formula  case  theory  remark  core-level Y 3d5/2 binding-energy shift (relative to the substrate's own line) [eV]  initial-state part of the Y 3d5/2 shift (relative to the substrate's own line) [eV]  final-state (screening) part of the Y 3d5/2 shift (relative to the substrate's own line) [eV]
fluorinated bixbyite Y2O3(111), with 3.1 bridging F per nm²  surface Y atom (bonded to 5 O, and to O of the adsorbate; 1.4 Å below the adsorbate-free surface's top heavy atom; one of 3 alike) beside reacted acetic acid (split into C2H3O2 (on Y) and H (on O)), coverage 0.52 per nm²  r2SCAN ΔSCF on r2SCAN+rVV10 geometries  its lab check passed, but had no case like this; other products may be lower; less sure for a transition metal in a compound  0.51  0.48  0.03